{"compound": "hydroxylated α-Al2O3 substrate, (0001) face, bridging OH site density 15.3 nm⁻²", "system": "reaction CoCp(CO)2 → Co(C5H5)(CO)* + CO (neutral ligand's displacement), 1.37 nm² cell", "method": "rev-vdW-DF2//r2SCAN+rVV10", "remark": "not checked against measurements; a spin crossing wasn't calculated", "energetic span of the reaction path, desorption included (largest rise from any state to a later one) [eV]": 1.90}
{"compound": "N out-diffusion at the stepped Ir(211) surface", "system": "the most weakly bound atom of an adsorbed layer of 5.5 N atoms/nm² (4 per cell), with the others left on the surface, from its most stable site up to 2.15 Å deep to that on the surface", "method": "RPBE on rescaled rev-vdW-DF2 geometries", "remark": "not checked against measurements", "overall electronic energy barrier (w/o ZPVE) [eV]": 0.35}